Within transition-state theory on r2SCAN+rVV10, the reaction Br* + H* → HBr(g) (recombinative desorption) at two neighbouring rebonded atoms at a step's foot (Si-Br and Si-H) on otherwise Cl-covered Si(001)-2×1 with rebonded SB steps (4.73 nm² cell) (remark: this method missed its lab check on barriers; the products lie above the transition state; the saddle may be that of another motion) is found to have a log10 of the rate coefficient for crossing the barrier, in s⁻¹, at 400 °C of -7.8, a log10 of the rate coefficient for crossing the barrier, in s⁻¹, at 600 °C of -2.8, a log10 of the rate coefficient for crossing the barrier, in s⁻¹, at 800 °C of 0.4 and a log10 of the rate coefficient for crossing the barrier, in s⁻¹, at 1000 °C of 2.6.
Within transition-state theory on HSE06-D3(BJ)//r2SCAN+rVV10, the reaction O-MoCl4* + Si2H6 → O-MoHCl3* + SiH2(SiH3)Cl (ligand swap with a co-reactant; following O-H* + MoCl5 → O-MoCl4* + HCl; the grafted Mo is bonded to one O of the surface) on silanol-terminated SiO2(101) in the α-cristobalite structure, α_OH = 4.9 OH/nm² (single silanols only) (in-plane supercell area 1.63 nm²) (remark: not checked against measurements) is found to have a log k (base 10, s⁻¹) referenced to the adsorbed state, T = 300 °C of 5.3 and a log k (base 10, s⁻¹) referenced to the adsorbed state, T = 400 °C of 6.2.
Within transition-state theory on r2SCAN+rVV10, the reaction H* + H* → H2(g) (recombinative desorption) at two neighbouring rebonded atoms at a step's foot (Si-H and Ge-H) on H-terminated Si(001)-(2×1) with rebonded SB steps (in-plane supercell area 4.73 nm²) (remark: this method missed its lab check on barriers) is found to have a log10 of the rate coefficient for crossing the barrier, in s⁻¹, at 400 °C of -0.5, a log10 of the rate coefficient for crossing the barrier, in s⁻¹, at 600 °C of 2.9, a log10 of the rate coefficient for crossing the barrier, in s⁻¹, at 800 °C of 5.1 and a log10 of the rate coefficient for crossing the barrier, in s⁻¹, at 1000 °C of 6.6.
The reaction N-H* + Ta(NMe2)5 → N-Ta(NMe2)4* + HNMe2 (first ligand exchange) on β-phase Si3N4(0001) with surface group densities of 6.0 nm⁻² (NH2) and 6.0 nm⁻² (NH) (in-plane supercell area 1.50 nm²) was studied in transition-state theory on r2SCAN+rVV10 (remark: this method missed its lab check on barriers), where its log k (base 10, s⁻¹) referenced to the adsorbed state, T = 100 °C equals -7.1, its log k (base 10, s⁻¹) referenced to the adsorbed state, T = 200 °C equals -2.9, its log k (base 10, s⁻¹) referenced to the adsorbed state, T = 300 °C equals -0.2 and its log k (base 10, s⁻¹) referenced to the adsorbed state, T = 400 °C equals 1.6.
The reaction Ta(NMe2)5 → Ta(NMe2)4* + NMe2* (dissociative adsorption) on bare amorphous InGaZnO4 (1.16 nm² cell) was studied in transition-state theory on rev-vdW-DF2//r2SCAN+rVV10 (remark: r2SCAN+rVV10 missed its lab check on barriers; one patch of a glass that a learned potential made; other bonds change too), where its log k (base 10, s⁻¹) referenced to the adsorbed state, T = 100 °C equals 3.1, its log k (base 10, s⁻¹) referenced to the adsorbed state, T = 200 °C equals 5.0, its log k (base 10, s⁻¹) referenced to the adsorbed state, T = 300 °C equals 6.3 and its log k (base 10, s⁻¹) referenced to the adsorbed state, T = 400 °C equals 7.2.
Within transition-state theory on HSE06-D3(BJ)//r2SCAN+rVV10, the ligand transfer F* + AlCl(CH3)2 → Cl* + AlF(CH3)2, which hands Cl to a top Zn atom (originally bonded to 5 F) on (110) ZnF2 surface (1.65 nm² slab cell) (remark: r2SCAN+rVV10 missed its lab check on barriers; a higher saddle may lie on the way; a lower path may exist; the products lie above the transition state) is found to have a common logarithm of the elementary-step rate constant in s⁻¹ at 150 °C, referenced to the adsorbed state of 7.2, a common logarithm of the elementary-step rate constant in s⁻¹ at 250 °C, referenced to the adsorbed state of 8.2 and a common logarithm of the elementary-step rate constant in s⁻¹ at 350 °C, referenced to the adsorbed state of 8.8.
Within transition-state theory on r2SCAN+rVV10, the reaction O-H* + AlCl3 → O-AlCl2* + HCl (first ligand exchange) on amorphous HfO2 with 6.7 OH per nm² (1.19 nm² cell) (remark: this method missed its lab check on barriers; a higher saddle may lie on the way; a more strongly bound state lies off this path; one patch of a glass that a learned potential made; the products lie above the transition state) is found to have a log k (base 10, s⁻¹) referenced to the adsorbed state, T = 100 °C of 1.3, a log k (base 10, s⁻¹) referenced to the adsorbed state, T = 200 °C of 3.6, a log k (base 10, s⁻¹) referenced to the adsorbed state, T = 300 °C of 5.2 and a log k (base 10, s⁻¹) referenced to the adsorbed state, T = 400 °C of 6.2.
Within transition-state theory on rev-vdW-DF2//r2SCAN+rVV10, the reaction Si-H* + HfCl4 → Si-HfCl3* + HCl (ligand exchange on a hydrogen-ended surface) on 4H-SiC(0001), with one H on each top Si atom (in-plane supercell area 0.98 nm²) (remark: not checked against measurements; on the hexagonally stacked one of this polytype's two terraces) is found to have a log k (base 10, s⁻¹) referenced to the adsorbed state, T = 300 °C of -11.2 and a log k (base 10, s⁻¹) referenced to the adsorbed state, T = 400 °C of -7.7.
The reaction Te (adatom) + As (top layer) → Te (top layer) + As (adatom) (an adatom's exchange into the top layer) on adsorbate-free GaAs(110) (in-plane supercell area 1.35 nm²) was studied in transition-state theory on HSE06-D3(BJ)//r2SCAN+rVV10 (remark: not checked against measurements; a spin crossing wasn't calculated; its electronic state is in doubt), where its log10 of the rate coefficient for crossing the barrier, in s⁻¹, at 400 °C equals 5.6, its log10 of the rate coefficient for crossing the barrier, in s⁻¹, at 550 °C equals 6.9 and its log10 of the rate coefficient for crossing the barrier, in s⁻¹, at 700 °C equals 7.8.
The reaction OH* + MeSO3H → O3SMe* + H2O (surface group's replacement) on hydroxylated bixbyite In2O3(111) with 3.4 bridging OH/nm² (in-plane supercell area 1.78 nm²) was studied in transition-state theory on HSE06-D3(BJ)//r2SCAN+rVV10 (remark: not checked against measurements; a barrierless path may exist; a higher saddle may lie on the way; a lower path may exist; the product isn't quite the equation's; the products lie above the transition state; the saddle covers only a later part of the step), where its log10(k/s⁻¹) from the start of the reaction path at 100 °C equals 10.9, its log10(k/s⁻¹) from the start of the reaction path at 200 °C equals 11.3, its log10(k/s⁻¹) from the start of the reaction path at 300 °C equals 11.6 and its log10(k/s⁻¹) from the start of the reaction path at 400 °C equals 11.8.
The reaction H* + H* → H2(g) (recombinative desorption) at neighbouring atoms of two dimers in one row (Ge-H and Ge-H) on otherwise clean Ge(001)-2×1, with one As atom as the first atom's partner in its dimer (2.56 nm² cell) was studied in transition-state theory on RPBE//r2SCAN+rVV10 (remark: r2SCAN+rVV10 missed its lab check on barriers), where its log10 of the rate coefficient for crossing the barrier, in s⁻¹, at 300 °C equals 1.7, its log10 of the rate coefficient for crossing the barrier, in s⁻¹, at 400 °C equals 3.5 and its log10 of the rate coefficient for crossing the barrier, in s⁻¹, at 500 °C equals 4.7.
Within transition-state theory on rev-vdW-DF2//r2SCAN+rVV10, the reaction H2O(g) → OH* + H* (dissociative adsorption; OH goes to the In rest atom and H to the In adatom) at an adatom and the nearest rest atom (bare In and bare In) on clean (2×2)-reconstructed InN(0001) with indium adatoms (in-plane supercell area 1.30 nm²) (remark: r2SCAN+rVV10 missed its lab check on barriers) is found to have a log k (base 10, s⁻¹) referenced to the adsorbed state, T = 400 °C of 7.3, a log k (base 10, s⁻¹) referenced to the adsorbed state, T = 550 °C of 8.3 and a log k (base 10, s⁻¹) referenced to the adsorbed state, T = 700 °C of 9.0.
The reaction Ga (second layer) + Si (top layer) → Ga (top layer) + Si (second layer) (direct exchange between the top two layers; the two bonded atoms swap places directly, with no adatom or vacancy to help) on clean Si(001)-2×1 at an in-plane strain of −1.5% (in-plane supercell area 2.29 nm²) was studied in transition-state theory on rev-vdW-DF2//r2SCAN+rVV10 (remark: not checked against measurements; its electronic state is in doubt), where its log10(k/s⁻¹) from an intermediate at 400 °C equals 6.8, its log10(k/s⁻¹) from an intermediate at 600 °C equals 8.3, its log10(k/s⁻¹) from an intermediate at 800 °C equals 9.3 and its log10(k/s⁻¹) from an intermediate at 1000 °C equals 9.9.
The reaction O-H* + O-Sn(NMe2)3* → (O)2Sn(NMe2)2* + HNMe2 (later ligand exchange; following O-H* + Sn(NMe2)4 → O-Sn(NMe2)3* + HNMe2; the grafted Sn is bonded to one O and one OH of the surface) on hydroxylated (0001) surface of wurtzite-type ZnO, bearing 5.6 bridging OH groups per square nanometre (in-plane supercell area 1.08 nm²) was studied in transition-state theory on rev-vdW-DF2//r2SCAN+rVV10 (remark: r2SCAN+rVV10 missed its lab check on barriers; the polar slab has an unscreened field; the products lie above the transition state), where its log10 of the rate coefficient for crossing the barrier, in s⁻¹, at 100 °C equals 8.4, its log10 of the rate coefficient for crossing the barrier, in s⁻¹, at 200 °C equals 9.4, its log10 of the rate coefficient for crossing the barrier, in s⁻¹, at 300 °C equals 10.0 and its log10 of the rate coefficient for crossing the barrier, in s⁻¹, at 400 °C equals 10.5.
Within transition-state theory on RPBE//r2SCAN+rVV10, the etch step *Al + *OH + HF(g) + NH3(g) → *Al-F + H2O(g) + NH3(g) (HF turning OH into H2O, with NH3 as the proton's relay) on hydroxyl-covered alpha-Al2O3(0001) with 15.3 OH groups per square nanometer in bridging positions (1.37 nm² slab cell) (remark: not checked against measurements; a lower path may exist; a surface atom is also pulled from its site; the products lie above the transition state) is found to have a common logarithm of the elementary-step rate constant in s⁻¹ at 25 °C, referenced to the adsorbed state of -20.9, a common logarithm of the elementary-step rate constant in s⁻¹ at 250 °C, referenced to the adsorbed state of -7.0 and a common logarithm of the elementary-step rate constant in s⁻¹ at 600 °C, referenced to the adsorbed state of 0.4.
The reaction Ge-H* + ZnEt2 → Ge-ZnEt* + C2H6 (ligand exchange on a hydrogen-ended surface) on Ge(100)-(2×1) with H-Ge-Ge-H surface dimers (in-plane supercell area 1.28 nm²) was studied in transition-state theory on r2SCAN+rVV10 (remark: not checked against measurements), where its log k (base 10, s⁻¹) referenced to the adsorbed state, T = 100 °C equals -1.7, its log k (base 10, s⁻¹) referenced to the adsorbed state, T = 200 °C equals 1.4, its log k (base 10, s⁻¹) referenced to the adsorbed state, T = 300 °C equals 3.4 and its log k (base 10, s⁻¹) referenced to the adsorbed state, T = 400 °C equals 4.8.
Within transition-state theory on RPBE//r2SCAN+rVV10, the reaction As (second layer) + Si (top layer) → As (top layer) + Si (second layer) (direct exchange between the top two layers; the two bonded atoms swap places directly, with no adatom or vacancy to help) on clean Si(001)-2×1 at an in-plane strain of +3.0% (in-plane supercell area 2.51 nm²) (remark: not checked against measurements; a bare dimer is flat rather than buckled in some state; a higher saddle may lie on the way; a structure isn't fully relaxed; its electronic state is in doubt; on this stretched face a flat dimer may be lower) is found to have a log10 of the rate coefficient for crossing the barrier, in s⁻¹, at 400 °C of 4.4, a log10 of the rate coefficient for crossing the barrier, in s⁻¹, at 600 °C of 6.4, a log10 of the rate coefficient for crossing the barrier, in s⁻¹, at 800 °C of 7.6 and a log10 of the rate coefficient for crossing the barrier, in s⁻¹, at 1000 °C of 8.5.
Within transition-state theory on rev-vdW-DF2//r2SCAN+rVV10, the etch step *Ti + *Cl → TiCl(g) (the Ti is an adatom, and takes Cl from the terrace) on Ti(0001) with 0.8 Cl per nm² on its terrace (1.19 nm² cell) (remark: not checked against measurements; its electronic state is in doubt; r2SCAN+rVV10's magnetism here may be an artefact; the products lie above the transition state; the saddle may be that of another motion) is found to have a log10 of the rate coefficient for barrier crossing in s⁻¹ at 25 °C of 9.7, a log10 of the rate coefficient for barrier crossing in s⁻¹ at 250 °C of 10.9 and a log10 of the rate coefficient for barrier crossing in s⁻¹ at 600 °C of 11.5.
Within transition-state theory on r2SCAN+rVV10, the reaction C (second layer) + Ge (top layer) → C (top layer) + Ge (second layer) (direct exchange between the top two layers; the two bonded atoms swap places directly, with no adatom or vacancy to help) on clean Ge-terminated Si(001)-(2×1) (in-plane supercell area 2.36 nm²) (remark: not checked against measurements) is found to have a log10 of the rate coefficient for crossing the barrier, in s⁻¹, at 400 °C of -4.7, a log10 of the rate coefficient for crossing the barrier, in s⁻¹, at 600 °C of -0.5, a log10 of the rate coefficient for crossing the barrier, in s⁻¹, at 800 °C of 2.2 and a log10 of the rate coefficient for crossing the barrier, in s⁻¹, at 1000 °C of 4.0.
Within transition-state theory on rev-vdW-DF2//r2SCAN+rVV10, the reaction B (adatom) + Si (top layer) → B (top layer) + Si (adatom) (an adatom's exchange into the top layer) on clean Si0.75Ge0.25(001)-2×1, strained to the lattice of Si (−1.0%) (2.36 nm² cell) (remark: not checked against measurements; one random arrangement of the alloy) is found to have a log10 of the rate coefficient for crossing the barrier, in s⁻¹, at 400 °C of 6.9, a log10 of the rate coefficient for crossing the barrier, in s⁻¹, at 600 °C of 8.3, a log10 of the rate coefficient for crossing the barrier, in s⁻¹, at 800 °C of 9.3 and a log10 of the rate coefficient for crossing the barrier, in s⁻¹, at 1000 °C of 9.9.
Within transition-state theory on rev-vdW-DF2//r2SCAN+rVV10, the etch step *WO2 + *O → WO3(g) (the W is an adatom, and takes O from the terrace) on W(110) with a terrace O coverage of 0.9 nm⁻² (1.13 nm² slab cell) (remark: not checked against measurements; a higher saddle may lie on the way; the products lie above the transition state) is found to have a log10 of the rate coefficient for barrier crossing in s⁻¹ at 25 °C of -5.9, a log10 of the rate coefficient for barrier crossing in s⁻¹ at 250 °C of 2.4 and a log10 of the rate coefficient for barrier crossing in s⁻¹ at 600 °C of 6.8.
The reaction O-H* + O-Zr(C5H5)(NMe2)2* → (O)2Zr(C5H5)(NMe2)* + HNMe2 (later ligand exchange; following O-H* + ZrCp(NMe2)3 → O-Zr(C5H5)(NMe2)2* + HNMe2; the grafted Zr is bonded to two O of the surface) on hydroxylated monoclinic ZrO2(-111) with 4.5×10¹⁴ cm⁻² bridging OH groups (in-plane supercell area 1.33 nm²) was studied in transition-state theory on r2SCAN+rVV10 (remark: this method missed its lab check on barriers; a higher saddle may lie on the way; may be largely strain), where its log10 of the rate coefficient for crossing the barrier, in s⁻¹, at 100 °C equals 3.5, its log10 of the rate coefficient for crossing the barrier, in s⁻¹, at 200 °C equals 5.5, its log10 of the rate coefficient for crossing the barrier, in s⁻¹, at 300 °C equals 6.9 and its log10 of the rate coefficient for crossing the barrier, in s⁻¹, at 400 °C equals 7.8.